{"compound": "Hf0.75Zr0.25O2 (Pca2₁)", "system": "stress-free, single Hf24Zr8O64 special quasirandom structure, lowest-barrier path found without constraints for polarization reversal in 32 formula units", "method": "r2SCAN+rVV10", "remark": "not checked against measurements", "polarization reversal barrier [meV per formula unit]": 58.7}
{"compound": "the gas-phase reaction GaH3(PMe3) → GaH3 + PMe3", "method": "ωB97M-V//PBE0-D3(BJ) in PySCF", "remark": "this method missed its lab check", "bond dissociation enthalpy (BDE) at 298 K [kJ/mol]": 95.8}
{"compound": "a-Ga2O3", "system": "O atom (bonded to 3 Ga; 3.11 Å from the defect) at an O vacancy holding two H (charge +2; as one H on metal and a hydroxyl; the missing O was bonded to 3 Ga; nearest metals Ga at 1.8 Å, Ga at 1.9 Å, Ga at 2.4 Å, Ga at 3.1 Å and Ga at 3.5 Å)", "method": "HSE06 on r2SCAN geometries", "remark": "such values missed their lab check; a learned potential made the glass", "oxygen-17 quadrupolar coupling C_Q [MHz]": 6.53}
{"compound": "Si2ON2", "space_group": "Cmc21", "system": "Ti on Si's site", "method": "G₀W₀@r2SCAN + r2SCAN relaxation energies", "remark": "less sure for a partly filled d or f shell; the host's gap may be too narrow; not converged with the cell's size; not checked against measurements", "(0/1−) charge transition level above the VBM [eV]": 4.99}